interstitial hydrogen in low-density amorphous InGaZnO4 (5.53 g/cm³); HSE06 (relaxed in HSE06) (remark: a learned potential made the glass; the activation energy is too high, to judge by measurements); sample-to-sample standard deviation of the long-range migration barrier out of the deepest site, charge state +1 0.09 eV